Calculated properties

We ran r²SCAN on Ba2NiSi [Pbcm] (remark: the magnetic order is undecided) and found that its magnetic moment is 0.00 μB per atom.
When Tl2PoBr6 [Fm-3m] is calculated with r²SCAN+rVV10, the magnetic moment is 0.00 μB per atom.
When C1 Hf2 N1 [R-3m, no. 166] is calculated with PBEsol, the magnetic moment is 0.00 μB per atom.
When AgNbO3 [P4mm] is calculated with vdW-DF-cx, the magnetic moment is 0.00 μB per atom.